First-principles data

When the gas-phase reaction Hf(N(CH3)2)4 + cyclo[NHSiH2NHSiH2] → Hf(NHSiH2NHSiH2N(CH3)2)(N(CH3)2)3 (second reactant: a molecular model of a silazane ring of two Si; surface modeled: silicon nitride) is calculated with r²SCAN-D4//ωB97X-D3(BJ) (remark: not checked against measurements; the new group bends back onto the metal, which a surface may not allow; a structure keeps a stray imaginary mode; the bond is only partly broken in the product), the enthalpy of reaction at 298 K is -132.1 kJ/mol. We ran HSE06 on ScCo2Si2 (space group I4/mmm) (r2SCAN structure) and found that its v_F (Fermi-surface average) is 7.43 ×10⁵ m/s. We ran optB88-vdW//rev-vdW-DF2 on CCN* dissociation into CN* and C* on the Al/Sc-terminated Al3Sc(111) surface (remark: not checked against measurements; an adsorbed atom has sunk below the surface; the surface itself rearranges) and found that its reaction energy relative to isolated adsorbed species, without coadsorbate interactions is -0.20 eV. When orthorhombic CaRhSn2 (space group Cmcm, orthorhombic) (r2SCAN structure, axes a < c < b) is calculated with HSE06, the G/A (ballistic) across (001) is 0.374 ×10¹⁵ S/m², the G/A (ballistic) across (100) is 0.438 ×10¹⁵ S/m², the G/A (ballistic) across (010) is 0.308 ×10¹⁵ S/m², the G/A (ballistic) across (110) is 0.428 ×10¹⁵ S/m², the G/A (ballistic) across (101) is 0.430 ×10¹⁵ S/m² and the G/A (ballistic) across (011) is 0.375 ×10¹⁵ S/m². When the gas-phase dissociative electron attachment e⁻ + Pd(allyl)(NH2) → Pd(allyl)⁻ (rearranged) + NH2 is calculated with CCSD(T)//ωB97X-D3(BJ) (remark: not checked against measurements), the 0 K thermochemical limit for the reaction is 2.04 eV. We ran r²SCAN+rVV10 on rescaled rev-vdW-DF2 geometries on inward diffusion of F at the Al-terminated γ-TiAl(110) surface (indices of the four-atom cell, 1.5 F atoms/nm², from its most stable site on the surface to that up to 2.15 Å deep) (remark: not checked against measurements; the slab may have a lower magnetic state) and found that its overall energy barrier without zero-point correction is 2.72 eV. When the aqueous species Ru(C3H10N2)(H2O)4³⁺ (octahedral, doublet, ligand bound by 2 amine N; ligand, in any protonation state: 1,3-diaminopropane) is calculated with B3LYP-D4/C-PCM with no outer waters, the shortest bond length from Ru to the ligand's amine N is 2.067 Å, the longest bond length from Ru to the ligand's amine N is 2.073 Å, the r_min(Ru–O_water) is 2.029 Å and the largest Ru–O_w bond distance is 2.136 Å. When the gas-phase reaction IrCp(cod) + NH3 → Ir(NH2)(cod) + CpH (cod: 1,5-cyclooctadiene) is calculated with r²SCAN-D4//ωB97M-V (remark: not checked against measurements; the saddle lies below the separated products; the barrier from the reactants' complex may be much higher), the enthalpy of activation, ΔH‡, at T = 298 K for a single step, with separated reactants as the zero of enthalpy is 104.9 kJ/mol.